First-principles data

At the LDA level, oxygen at the nitrogen position (O_N) (next to 2 Ga and 2 In) in orthorhombic ordered In₀.₂₅Ga₀.₇₅N (Pmm2, #25) (1 out of 16) (remark: doubtful: it includes the strain energy of another functional's geometry) shows a substitutional energy of -1.51 eV.

At the r²SCAN+SOC level, Cd substituting for Zn (next to 3 S and 1 Se) in Zn3S2Se (P63mc) (1 in 24) shows a substitutional energy of 0.37 eV.

According to PET-OMAD-S (machine-learned potential), Bi substituting for Sn (site 3 of 3) in MgLa2Pt3Sn4 (C222) (1 in 12) has a substitutional energy of 0.29 eV.

At the PET-OMat-S (machine-learned potential) level, palladium at the nickel position (Pd_Ni) (next to 2 Fe, 2 Mn and 8 Ni) in tetragonal MnFeNi₆ intermetallic (P4/mmm, #123) (1 out of 24) shows a substitutional energy of 0.14 eV.

According to r2SCAN, nitrogen at the carbon position (N_C) (next to 6 Ta) in monoclinic zirconium tantalum molybdenum carbide Zr₂Ta₂MoC₅ (C2/m, #12) (1 out of 15) has a substitutional energy of -0.97 eV.

According to HSE06, bismuth at the tin position (Bi_Sn) (next to 3 Ag and 6 Lu) in trigonal LuAgSn intermetallic (P31m, #157) (1 out of 9) has a substitutional energy of 0.42 eV.

At the PBEsol level, arsenic at the antimony position (As_Sb) (4-fold site) in orthorhombic calcium iridium nickel antimonide Ca₂IrNi₄Sb₃ (C222, #21) (1 out of 9) shows a substitutional energy of -0.13 eV.

According to PBEsol, W substituting for Cr (site 1 of 2) in AgBiCr2O8 (I-4) (1 in 8) has a substitutional energy of -1.53 eV.

At the PET-MAD-S 1.6 (machine-learned potential) level, germanium at the gallium position (Ge_Ga) in monoclinic ordered AgGaSe₁.₅Te₀.₅ (C2, #5) (1 out of 8) shows a substitutional energy of 1.55 eV.

According to PET-MAD-S 1.6 (machine-learned potential), phosphorus at the antimony position (P_Sb) in cubic Ti₃Sb (1 out of 8) has a substitutional energy of -0.79 eV.

At the PET-OMat-S (machine-learned potential) level, zinc at the germanium position (Zn_Ge) (site 3 of 3) in orthorhombic ordered SrSi₀.₂₅Ge₀.₇₅ (Pmm2, #25) (1 out of 12) shows a substitutional energy of 0.88 eV.

At the r2SCAN level, scandium at a substitutional site (Sc_Mo) in bcc molybdenum (1 out of 32) (remark: doubtful) shows a substitutional energy of -0.19 eV.